First-principles data

We ran ωB97M-V//ωB97X-D3(BJ) on MoBr4 + HCOOH → Mo(HCOO)Br3 + HBr (gas-phase protonolysis) (remark: this method missed its lab check on transition metals' reaction enthalpies) and found that its heat of reaction ΔH at 298 K is 17.0 kJ mol⁻¹, its ΔG_r at 1 bar and 100 °C is 20.8 kJ mol⁻¹, its ΔG_r at 1 bar and 200 °C is 21.2 kJ mol⁻¹, its ΔG_r at 1 bar and 300 °C is 21.3 kJ mol⁻¹ and its ΔG_r at 1 bar and 400 °C is 21.2 kJ mol⁻¹.